F on O's site in amorphous In-Ga oxide (In:Ga = 1:5) (at an O site originally bonded to Ga at 1.84 Å, Ga at 1.84 Å, Ga at 1.92 Å) was studied in r2SCAN meta-GGA (remark: a learned potential made the glass; not checked against measurements; one site in one model; it settled at another place or with other bonds; includes a lasting rearrangement of the glass), where its Fermi level, counted upwards from the conduction band minimum, at which the ion takes two electrons and parts into a neutral O vacancy and a distant ion (charge +1) equals 0.55 eV.
Mg on Si's site (3.2 Å into the amorphous SiO2 from the electrode's outer plane; nearest its centre are Mg at 0.0 Å, O at 1.8 Å and O at 2.0 Å) in a stack of amorphous SiO2 between Mo(110) electrodes with 1.8 more O per nm² was studied in PBEsol on r2SCAN geometries (remark: atoms' shifts narrowly missed their lab check; one small model of the interface; the stack has a lower, rebuilt form; includes a wider rearrangement of the stack), where its defect-induced initial-state O 1s core-level shift for one atom 1.8 Å from the defect center equals -1.42 eV, its defect-induced chemical shift of the oxygen 1s binding energy (initial state, one atom, lower-valued of 2 environments at 2.0 Å from the defect centre) equals 0.15 eV, its defect-induced ΔEB(O 1s) (initial state, one atom 2.0 Å from the defect center, higher of 2 distinct values there) equals 0.23 eV, its defect-induced initial-state Si 2p core-level shift for one atom 2.9 Å from the defect center equals -0.17 eV, its defect-induced initial-state Si 2p core-level shift for one atom 3.0 Å from the defect center equals -0.74 eV and its defect-induced initial-state O 1s core-level shift for one atom 3.1 Å from the defect center equals 0.17 eV.
Within rev-vdW-DF2, the band of the symmetric C-H stretch of CH3 bonded to N (mixed with the C-H stretch of CH3 bonded to N; the lower in wavenumber of 2 such; 4 modes per cell) at the reacting site after the step N-H* + Hf(NMe2)4 → N-Hf(NMe2)3* + HNMe2 on amorphous Si3N4 surface terminated with 4.3 NH2 and 4.3 NH groups per nm² (1.2 nm² cell) (remark: not checked against measurements; one small patch, and a learned potential made the glass; the product may have lower forms) is found to have an absolute IR intensity A per cell (E-field perpendicular to the surface) of 150 km/mol.
Within DFT (PBEsol), α-In2Se3-type Ga2S2Se QL, atomic order S-Ga-Se-Ga-S (bottom first) (in a form with sixfold metals and the middle anion centred (AbCaB), on its own relaxed lattice) (remark: not checked against measurements) is found to have a total energy minus that of the polar structure of 175.90 meV per 5-atom cell.
Within HSE06 hybrid DFT, a Si dangling bond (backed by two Si and one O) with added NH2 near the interface of HfO2/SiO2 on Si(001) (0.5 Å into the Si from interface 4, the lower (001) face of Si against SiO2) (remark: one site in one model; the site was built around H, so may be tight; a lower structure may be missing; its depth differs with its charge; not checked against measurements) is found to have a binding energy (positive if bound) relative to a free NH2 radical, charge 0 before and after of 4.27 eV, a NH2 dissociation energy to the free NH2 radical, Fermi level at the valence-band edge of silicon of 4.03 eV, a binding energy (positive if bound) relative to a free NH2 radical, Fermi level at mid-gap of Si of 4.27 eV and a NH2 binding energy vs. the free radical, positive when bound, EF at the Si CBM of 4.24 eV.
Within HSE06 hybrid DFT, interstitial O next to interstitial O in HfO2 (Pca21) (charge +1, spin 1/2, about C1 symmetry, nucleus: O with 1 O at 1.32 Å and 2 Hf at 2.15 to 2.18 Å, part of the defect and with the most spin) (remark: this charge is never the stable one; the electron may be partly the host's own) is found to have an isotropic hyperfine parameter a for ¹⁷O of -48.3 MHz, an electron–nuclear dipolar coupling constant T for ¹⁷O (A∥ = A_iso + 2T) of -94.7 MHz, a spin-up minus spin-down electron count in the atom's Voronoi cell of 0.521 electrons, a s-orbital spin population in the atom's PAW sphere of 0.009 electrons and a p contribution to the site's PAW-sphere spin magnetisation of 0.453 electrons.
Within r2SCAN meta-GGA, the nitrogen–strontium complex (N_O–Sr_Zr) in monoclinic ZrO2 (No. 14) (charge +3, at a 3-fold site of O, C1 symmetry) is found to have an average distance between the defect N atom and 2 neighboring O atoms of 1.269 Å and a net spin magnetic moment of 0 μB.
polar orthorhombic (Pca21) ZrO2 with La on 6.25% of the cation sites and compensating vacancies on 1.56% of the O sites ((001) film at -2% biaxial strain, one quasi-random Zr30La2O63 cell, lowest unconstrained path found for polarization reversal in 32 formula units) was studied in DFT (PBEsol) (remark: not checked against measurements), where its polarization reversal barrier equals 28.2 meV per formula unit.
Within RPBE//r2SCAN+rVV10, the reaction Ga(NH2)2* + F* + NH3(g) → Ga(NH2)3* + HF(g) at a top Ga atom (originally bonded to 3 F and 2 O) on fluorinated β-Ga2O3(010) with 11.6×10¹⁴ F/cm² (1.37 nm² cell) (remark: not checked against measurements; a state may be metastable; the surface is metastable, as it has a lower form) is found to have a reaction energy ΔE for taking up the ligand of 0.75 eV.
Within rev-vdW-DF2, the band of the symmetric Ru-Ti stretch of Ti bonded to two Cl and four Ru (mixed with the symmetric Ti-Cl stretch of Cl bonded to Ru and Ti; one mode per cell) at the reacting site after the step TiCl3* → TiCl2* + Cl* (earlier: TiCl4 dissociates at its bond to Cl) on uncovered (0001) face of ruthenium (1.0 nm² cell) (remark: such values missed their lab check in r2SCAN+rVV10; the product may have lower forms) is found to have a harmonic frequency of 308 cm-1.
The fluorine–phosphorus complex (F_O–P_Si) in sinoite (Si2N2O) (charge +1, spin 1/2, about C1 symmetry, nucleus: F with 1 Si at 1.60 Å, part of the defect, 2.86 Å from the atom with the most spin) was studied in HSE06 hybrid DFT (remark: in a test radical the isotropic part was over 25% off the all-electron value), where its smallest-magnitude principal value of the ¹⁹F hyperfine tensor equals 2.20 MHz, its middle-magnitude ¹⁹F HFC tensor principal component equals 2.24 MHz, its ¹⁹F hyperfine A-tensor eigenvalue with the largest absolute value equals 5.68 MHz and its core contribution to the ¹⁹F Fermi-contact hyperfine coupling equals 0.38 MHz.
Within HSE06 on r2SCAN geometries, N-site-doped AlN (P63mc, [S]/([S]+[N]) = 6.25%, N_S = 3.0×10²¹ cm⁻³) (periodic array of neutral dopants, at the undoped r2SCAN lattice, no spin-orbit coupling) (remark: not checked against measurements; one dopant per cell can't show mixed charge states) is found to have a number of free charge carriers in the host bands per impurity atom of 0.00.
Within r2SCAN with semicore states, a Ga atom (bonded to 5 O at 1.85 to 2.01 Å) in amorphous Ga-Zn oxide (Ga:Zn = 5:1) (defect-free, quenched sample 8) (remark: such values missed their lab check; a learned potential made the glass) is found to have a ⁷¹Ga C_Q of 7.5 MHz.
Within HSE06 ΔSCF on r2SCAN geometries, the strontium–hydrogen complex (Sr_Hf–H_i) in HfZrO4 (No. 7) (polar orthorhombic phase, Hf and Zr in alternate (001) planes, charge -3, atom: Hf with 1 H at 2.06 Å and 7 O at 2.10 to 2.35 Å, 2.1 Å from the defect) (remark: such values missed their lab check, which had only other elements; the frozen core may make Hf's shifts 10 to 20% too large) is found to have a binding-energy shift of the Hf 4f photoemission peak from its position in the defect-free material of -0.53 eV.
An O atom (neighbours Ga at 1.83 Å (which has 4 O), Zn at 1.88 Å (3 O), Zn at 1.90 Å (3 O); 3.28 Å from the defect) at an O vacancy (charge 0; the missing O was bonded to 1 In and 2 Zn; nearest metals In at 1.7 Å, Zn at 1.7 Å, Zn at 2.9 Å, Ga at 3.1 Å and Ga at 3.3 Å) in InGaZnO4 (amorphous, low density, 5.24 g/cm³) (1 eV broadening, energy scale calibrated to ZnO's measured peak) was studied in r2SCAN with half a core hole (remark: such values missed their lab check; a learned potential made the glass), where its photon energy at which the O K-edge absorption cross section first reaches 0.25 Mb equals 532.61 eV, its O K-edge XAS intensity-weighted average energy (IWAE, 528–548 eV) equals 538.95 eV, its location of the 1st of 3 maxima in the O K-edge absorption cross-section equals 534.5 eV, its O K-edge XAS peak position (peak 2 of 3) equals 536.7 eV and its O K-edge photoabsorption peak location (no. 3 of 3) equals 539.3 eV.
Within RPBE + harmonic transition-state theory on rescaled rev-vdW-DF2 geometries and vibrations, S in-diffusion at Si/Ti-terminated TiSi(210) (axes b < c < a, 1.0 S atoms/nm², from its most stable site on the surface to that up to 2.15 Å deep) (remark: not checked against measurements; the saddle leads to a state with a displaced host atom) is found to have a base-10 logarithm of the rate constant in s⁻¹ at 200 °C of -29.9, a base-10 logarithm of the rate constant in s⁻¹ at 300 °C of -22.6 and a base-10 logarithm of the rate constant in s⁻¹ at 400 °C of -17.4.
Within r2SCAN-D4/SMD//B3LYP-D4, the aqueous oxidation of the Si-Si bond of SiF3-Si(OH)3 (a cluster model of silicon) by peracetic acid (3 further explicit waters, etchant at 1 mol/L, multistep oxidation) (remark: this method missed its lab check; the change with temperature is unreliable) is found to have a common logarithm of the transition-state theory (TST) rate per bond per second in 1 molar etchant at 80 °C of 9.1.
Within RPBE on r2SCAN geometries, Sb on Ti's site at the top of the slip by 1/3[-12-10] on (10-10) in Ti (P63/mmc) (remark: not checked against measurements) is found to have an E_seg at the site nearest the fault plane, negative for binding of 0.064 eV and a ΔE_seg (most favorable site near the fault, negative = segregation favored) of -0.314 eV.
A C atom (in C10H24N3O3W; bonded to 3 H and N) of the adsorbed product of the step O-W(NtBu)2(NMe2)* + O3 → O-W(NtBu)2(NMeCH2-OOOH)* (earlier: W(NtBu)2(NMe2)2 binds at O-H and loses NMe2 as HNMe2) on OH-terminated α-cristobalite SiO2(101) bearing 4.9 single Si–OH groups per square nanometer (coverage 0.61 per nm²) was studied in r2SCAN ΔSCF on r2SCAN+rVV10 geometries (remark: not checked against measurements; the product may have lower forms), where its core-level carbon 1s binding-energy shift relative to C bonded to 3 H and N in gaseous W(NtBu)2(NMe2)2 equals 0.38 eV, its initial-state part of the C 1s shift (relative to C bonded to 3 H and N in gaseous W(NtBu)2(NMe2)2) equals 1.01 eV and its final-state (screening) part of the C 1s shift (relative to C bonded to 3 H and N in gaseous W(NtBu)2(NMe2)2) equals -0.63 eV.
Within r2SCAN on HSE06 geometries, the sulfur–zirconium complex (S_N–Zr_Al) in AlN (charge +1, spin 1/2, about Cs symmetry, nucleus: Zr with 4 N at 2.04 to 2.42 Å and 1 S at 2.44 Å, part of the defect and with the most spin) (remark: hardly checked against measurements for such a metal; the orbital term is left out, and may be large; the isotropic part lacks core polarization; in a test radical the isotropic part was over 25% off the all-electron value) is found to have a ⁹¹Zr anisotropic hyperfine coupling constant b (A∥ = a + 2b) of 15.5 MHz.
Within rev-vdW-DF2, H2 adsorbed on Mo(321) precovered with 7.2 Cl per nm² (1.11 nm² cell) is found to have a shortest interfacial H–Mo bond, adsorbate H to surface Mo of 1.93 Å and a H–H bond length in the adsorbate of 0.85 Å.
Within r2SCAN-D4//ωB97X-D3(BJ), the gas-phase adduct of Ta(CH3O)4(OH) with H2O preceding protonolysis to Ta(CH3O)3(OH)2 and CH3OH (singlet) (remark: not checked against measurements) is found to have a H(298 K) − ΣH(free reactants, 298 K) of -46.0 kJ/mol.
Within r2SCAN+rVV10, (Ba,Nb)-codoped HfO2 in the non-polar Pbcn phase, with Ba on 3.12% and Nb on 6.25% of cation sites (stress-free, one quasi-random Hf29Nb2BaO64 cell) is found to have an average volume per cation of 36.52 Å³.
the product complex of the gas-phase ligand exchange WHCl4 + AlH3 → WH2Cl3 + AlH2Cl (doublet) was studied in PW6B95-D3(BJ)//ωB97X-D3(BJ) (ωB97X-V for some structures) (remark: not checked against measurements; strong spin-orbit coupling is left out), where its H(298 K) − ΣH(free reactants, 298 K) equals -229.8 kJ/mol.
CH3CH(CH3)NH adsorbed on Al-terminated NiAl(100) was studied in r2SCAN+rVV10//rev-vdW-DF2 (remark: the same calculation in rev-vdW-DF2 missed its lab check), where its ΔE_form with CH4, NH3 and H2 gases as the energy reference equals 0.28 eV.
Within HSE06 on r2SCAN geometries, an O atom (bonded to 2 In and 1 Ga; 3.78 Å from the defect) at an O vacancy (charge 0; the missing O was bonded to 2 In and 2 Ga; nearest metals In at 1.8 Å, Ga at 1.8 Å, In at 2.1 Å, Ga at 2.3 Å and Ga at 3.7 Å) in In-Ga-O in the amorphous phase (In:Ga at. ratio 2:1) (remark: such values missed their lab check; a learned potential made the glass) is found to have a ¹⁷O quadrupolar coupling constant C_Q of 4.26 MHz.
Within HSE06 hybrid DFT, near-interfacial nitrogen vacancy in the Al2SiO5/GaN(0001) system (6.2 Å into the GaN from interface 2, the N face, (000-1), of GaN against Al2SiO5, at a site bonded to 4 Ga) (remark: one site in one model; this method missed its lab check) is found to have a +1/0 trap level above the valence band edge of amorphous Al2SiO5 of 3.93 eV, an E_CBM(a-Al2SiO5) − ε(+1/0) of 1.79 eV, a thermodynamic charge transition level ε(0/-1) referenced to the GaN valence band maximum of 3.06 eV, a distance below the GaN CBM of the Fermi level at which charge states 0 and -1 have equal formation energy of 0.15 eV, a 0/-1 trap level above the valence band edge of amorphous Al2SiO5 of 4.01 eV and an E_CBM(a-Al2SiO5) − ε(0/-1) of 1.71 eV.
InAlP2 in the P-4m2 structure with 6.25% substitution of In by Zn (6.8×10²⁰ cm⁻³) (ordered alloy, periodic array of neutral dopants, at the undoped r2SCAN lattice, no spin-orbit coupling) was studied in TASK on r2SCAN geometries (remark: not checked against measurements), where its depth of the Fermi level below the VBM equals 0.208 eV and its energy difference between the conduction band edge and the Fermi level (Ec − EF) equals 2.771 eV.
Hf on Si's site near the interface of monoclinic HfO2(001) on amorphous SiO2 (2.6 Å into the amorphous SiO2 from interface 2, at a site bonded to 4 O) was studied in TASK (remark: one site in one model; shallow levels aren't counted; includes a wider rearrangement of the stack; its depth differs with its charge), where its most stable charge state for EF at the valence band maximum of monoclinic HfO2 equals 2 e and its stable charge state at EF = E_CBM of monoclinic HfO2 equals 0.00 e.
Within HSE06 ΔSCF on r2SCAN+rVV10 geometries, a surface O atom (bonded to H and 2 La, and to C of the adsorbate; donating an H bond to O; 0.1 Å above the adsorbate-free surface's top heavy atom) beside intact adsorbed HCOOH on hydroxyl-terminated hexagonal La2O3(0001) with a surface OH density of 10.0 nm⁻² (coverage 0.83 per nm²) (remark: its lab check passed, but had no case like this; one of several forms of this termination; the surface is metastable, as it has a lower form; at best metastable, as a reacted form is lower; a bond of the surface opens; a little less sure, as it converged slowly) is found to have an EB(O 1s) (adsorbate-free surface E_vac = 0, calibrated to one experimental line) of 536.16 eV.
the aqueous reaction of water with the GeO2 model cluster Ge(OH)3-OGe(OH)3 that breaks the Ge–O bond (1 further explicit water, in pure water, an alternative to the lowest path found, associative path) was studied in LC-ωPBE-D3(BJ)/SMD//B3LYP-D4 (remark: this method missed its lab check), where its Gibbs energy of activation at 25 °C taken as the largest increase from the reactants or any preceding minimum equals 75.8 kJ/mol.
The silicon–oxygen complex (Si_Ge–O_i) in Ge (at the measured lattice, charge 0, Cs symmetry, atom: the defect's O, with 1 Si and 1 Ge as neighbours) was studied in r2SCAN meta-GGA, where its on-site force constant along the stiffest axis (all other atoms fixed) equals 49.3 eV/Å², its on-site IFC (intermediate axis, other atoms fixed) equals 4.77 eV/Å² and its on-site force constant along the softest direction (all other atoms fixed) equals 0.97 eV/Å².